At the HSE06 ΔSCF on r2SCAN+rVV10 geometries level, a C atom (in CH3O3S; bonded to 3 H and S) of reacted MeSO3H (split into CH3O3S (on Si) and H (on O)) on dried amorphous SiO2, with strained, exposed Si and 1.4 free OH per nm² (coverage 0.69 per nm²) (remark: its lab check passed, but had no case like this; one small patch, and a learned potential made the glass; the surface is metastable, as it has a lower form; other products may be lower) shows a C 1s binding energy (referenced to the vacuum level of the adsorbate-free surface, calibrated to one measured line) of 292.28 eV.